Computed values

[harmonic transition-state theory on RPBE//rev-vdW-DF2] SiBr2N(CH3)2* → N(CH3)2* + SiBr2* on the Mo/Si-terminated tetragonal MoSi2(110) surface: lg(k_fwd/s⁻¹) at 200 °C = -0.8, lg(k_fwd/s⁻¹) at 300 °C = 1.6, lg(k_fwd/s⁻¹) at 400 °C = 3.3, base-10 logarithm of the per-site reverse rate constant in s⁻¹ at 300 °C and unit coverages = 0.4
[r2SCAN meta-GGA] monoclinic hafnium dioxide, N–vacancy defect pair (N_O–V_O), O sites: CN = 4 to Hf, d_avg = 2.20 Å, and CN = 3 to Hf, d_avg = 2.08 Å, M = 0 μB (q = +1), 1 μB (q = 0) (remark: the host also self-traps holes; such energies were too low in their lab check): vertical emission energy for radiative capture of a hole by the defect in charge state 0 = 2.12 eV, vertical photoionization energy for hole emission from charge state +1 = 4.33 eV
[HSE06 hybrid DFT] wurtzite GaN (space group P63mc), B on Ga's site next to interstitial Ga, charge 0, spin 1/2, about Cs symmetry, nucleus: B with 1 N at 1.32 Å and 2 Ga at 2.00 to 2.02 Å, part of the defect, 1.32 Å from the atom with the most spin: CQ(¹¹B) = 4.63 MHz, EFG asymmetry parameter η = 0.70, Voronoi spin population of the atom = 0.211 electrons, p contribution to the site's PAW-sphere spin magnetisation = 0.106 electrons
[r2SCAN meta-GGA] oxygen vacancy with incorporated hydrogen near the interface of amorphous HfO2 on amorphous SiO2, model 2, distance from interface 1 into the amorphous HfO2: 0.3 Å (remark: one site in one model; a metastable level in HSE06; the same calculation in HSE06 missed its lab check): Fermi level above the amorphous HfO2 VBM at which charge states 0 and -1 have equal formation energy = 3.15 eV
[HSE06 hybrid DFT] monoclinic ZrO2 (space group P21/c), F on O's site next to a vacancy of O, in the lowest form on its migration path (remark: a rival form or path lies close; not checked against measurements): charge-state +1 relaxation volume, Fermi level pinned to the valence band edge = -0.4 Å^3, relaxation volume (charge state +1, electron reservoir at the CBM) = -1.0 Å^3
[r2SCAN meta-GGA] vacant As site near the interface of Al2O3 with As-terminated In0.5Ga0.5As(001), 1.1 Å into the In0.5Ga0.5As from interface 1, the upper As-terminated (001) face of In0.5Ga0.5As against Al2O3, at a site bonded to 1 Al + 1 Ga + 1 In, Fermi level at the VBM of In0.5Ga0.5As, against grey As (remark: one site in one model; not converged with the cell's size; not checked against measurements): formation energy, charge state +3 = 1.07 eV, formation energy, charge state +2 = 1.34 eV, formation energy, charge state +1 = 0.94 eV
[LAK on r2SCAN geometries] cerium-doped c-SrTiO3 (Pm-3m) (Ce on 6.25% of Sr sites, 1.0×10²¹ Ce atoms per cm³), periodic dopants in charge state q = 0, undoped lattice parameters from r2SCAN, w/o SOC (remark: not checked against measurements; forms that distort the whole host were lower; one dopant per cell can't show mixed charge states): number of free electrons donated by each dopant atom = 1
[TASK on r2SCAN geometries] InAlP2 (P-4m2) with Cd on 3.12% of the Al sites (3.4×10²⁰ cm⁻³), ordered alloy, periodic array of neutral dopants, at the undoped r2SCAN lattice, no spin-orbit coupling (remark: not checked against measurements): hole Fermi energy Ev − EF of the undoped host at equal hole density in the rigid-band approximation = 0.155 eV, g(EF) of the undoped host in the rigid-band model at equal hole concentration = 4.1e+21 per eV per cm³